{"compound": "β-silicon nitride", "system": "C interstitial (C_i), charge -1, spin 1/2, about Cs symmetry, nucleus: Si with 4 N at 1.73 to 1.74 Å, 4.8 Å from the atom with the most spin, mean of 2 alike", "method": "DFT-HSE06", "N↑ − N↓ in the atom's Voronoi cell [electrons]": 0.001}
{"compound": "4H-silicon carbide", "system": "pair made of a B dopant on a Si site and a H interstitial (B_Si–H_i), 4H polytype, charge -1, spin 1/2, on the hexagonal site of Si, about C3v symmetry, nucleus: Si with 4 C at 1.87 to 1.91 Å, 2.55 Å from the atom with the most spin, mean of 3 alike", "method": "DD-PBE0 on HSE06 geometries", "N↑ − N↓ in the atom's Voronoi cell [electrons]": 0.049}
{"compound": "diamond cubic silicon", "space_group": "Fd-3m", "system": "lattice vacancy (Vac_Si), charge +1, spin 1/2, about D2d symmetry, nucleus: Si with 3 Si at 2.34 to 2.40 Å, with the most spin, mean of 4 alike", "method": "DD-PBE0 on HSE06 geometries", "remark": "the ground state is unsure; may not be the lowest state of this charge; not fully relaxed; not the lowest state that a search found", "N↑ − N↓ in the atom's Voronoi cell [electrons]": 0.145}
{"compound": "IGZO", "space_group": "P2/m", "system": "N interstitial (N_i), Ga and Zn ordered in rows, charge +2, spin 1/2, about Cs symmetry, nucleus: In with 6 O at 2.10 to 2.39 Å, 3.07 Å from the atom with the most spin, mean of 2 alike", "method": "DFT-HSE06", "N↑ − N↓ in the atom's Voronoi cell [electrons]": 0.004, "s-orbital spin population in the atom's PAW sphere [electrons]": 0.002, "l = 1 component of the spin population in the atom's PAW sphere [electrons]": 0.002, "d-orbital spin population in the atom's PAW sphere [electrons]": 0.001}
{"compound": "monoclinic hafnium oxide", "system": "oxygen divacancy (Vac_O–Vac_O), charge -1, spin 1/2, on the O site with 4 Hf at a mean 2.20 Å and the O site with 4 Hf at a mean 2.20 Å, about Ci symmetry, nucleus: Hf with 6 O at 2.04 to 2.26 Å, 3.32 Å from the atom with the most spin, mean of 2 alike", "method": "PBEsol on HSE06 geometries", "N↑ − N↓ in the atom's Voronoi cell [electrons]": 0.072}
{"compound": "wurtzite GaN", "space_group": "P63mc", "system": "interstitial F, charge 0, spin 1/2, about Cs symmetry, nucleus: Ga with 4 N at 1.93 to 1.95 Å, 4.1 Å from the atom with the most spin, mean of 2 alike", "method": "r2SCAN on HSE06 geometries", "remark": "this charge is never the stable one", "N↑ − N↓ in the atom's Voronoi cell [electrons]": 0.003}
{"compound": "zincite (zinc oxide)", "system": "Fe dopant on a Zn site (Fe_Zn), charge +1, spin 5/2, about C3v symmetry, nucleus: Fe with 4 O at 1.89 to 1.90 Å, part of the defect and with the most spin", "method": "DFT-HSE06", "N↑ − N↓ in the atom's Voronoi cell [electrons]": 4.214, "s-orbital spin population in the atom's PAW sphere [electrons]": 0.012, "l = 1 component of the spin population in the atom's PAW sphere [electrons]": 0.066, "d-orbital spin population in the atom's PAW sphere [electrons]": 4.068}
{"compound": "quartz (silica)", "space_group": "P3221", "system": "C dopant on a Si site (C_Si), charge -1, spin 1/2, about C1 symmetry, nucleus: Si with 4 O at 1.61 to 1.63 Å, 2.65 Å from the atom with the most spin", "method": "DFT-HSE06", "remark": "this charge is never the stable one", "N↑ − N↓ in the atom's Voronoi cell [electrons]": 0.004, "s-orbital spin population in the atom's PAW sphere [electrons]": 0.002, "l = 1 component of the spin population in the atom's PAW sphere [electrons]": 0.003, "d-orbital spin population in the atom's PAW sphere [electrons]": 0.001}
{"compound": "monoclinic ZrO2", "space_group": "P21/c", "system": "Ti on Zr's site, charge +1, spin 1/2, about C1 symmetry, nucleus: Zr with 7 O at 2.04 to 2.26 Å, 2.26 Å from the atom with the most spin", "method": "DFT-HSE06", "remark": "a lower, rearranged state exists", "N↑ − N↓ in the atom's Voronoi cell [electrons]": -0.010, "s-orbital spin population in the atom's PAW sphere [electrons]": -0.002, "l = 1 component of the spin population in the atom's PAW sphere [electrons]": -0.001, "d-orbital spin population in the atom's PAW sphere [electrons]": -0.008}
{"compound": "bixbyite indium oxide", "space_group": "Ia-3", "system": "pair made of a F dopant on an O site and a N dopant on an O site (F_O–N_O), charge +1, spin 1/2, about C1 symmetry, nucleus: F with 4 In at 2.28 to 2.37 Å, part of the defect, 2.72 Å from the atom with the most spin", "method": "r2SCAN on HSE06 geometries", "N↑ − N↓ in the atom's Voronoi cell [electrons]": 0.014}
{"compound": "zinc blende Si0.5Ge0.5", "system": "pair made of a B dopant on a Ge site and a Si vacancy defect (B_Ge–Vac_Si), an ordered alloy, charge -1, spin 1, about C3v symmetry, nucleus: Si with 4 Ge at 2.40 to 2.41 Å, 6.2 Å from the atom with the most spin, mean of 6 alike", "method": "r2SCAN on HSE06 geometries", "remark": "the ground state is unsure", "N↑ − N↓ in the atom's Voronoi cell [electrons]": 0.019}